Calculated properties

At the r²SCAN level, LaRuIrGe₂ (I4̄m2, No. 119) shows a 400–700 nm absorption cross section per volume of a sphere in water in the small-particle limit of 14 μm²/μm³ and a 700–1350 nm absorption cross section per volume of a sphere in water in the small-particle limit of 7.4 μm²/μm³.
At the r2SCAN+rVV10 level, AsP (P3̄m1, No. 164) shows an interband part of Im ε(ω) at a photon energy of 0.5 eV of 0.00, an interband part of Im ε(ω) at a photon energy of 0.75 eV of 0.00, an interband part of Im ε(ω) at a photon energy of 1 eV of 0.00, an interband part of Im ε(ω) at a photon energy of 1.25 eV of 0.00, an interband part of Im ε(ω) at a photon energy of 1.5 eV of 0.01 and an interband part of Im ε(ω) at a photon energy of 2 eV of 3.2.
According to r2SCAN+rVV10, Cs₄CrS₄ (P4₂/nmc, No. 137) has an E(VB) − E(VB−1) in the spin channel of the valence-band maximum of 0.00 eV.
At the r2SCAN shifted to the HSE06 gap level, NaAg₂IrCl₆ (R3̄, No. 148) shows a refractive index extrapolated to infinite wavelength of 1.94, a high-frequency relative permittivity of 3.78, an index of refraction at 589 nm of 2.00, a Δn (long-wavelength limit) of 0.085, a birefringence Δn at 589 nm of 0.098 and an Abbe no. of 24.